First-principles data

r2SCAN meta-GGA run on Fe4ScB in #191 finished: shear modulus = 90 GPa, Young's modulus = 229 GPa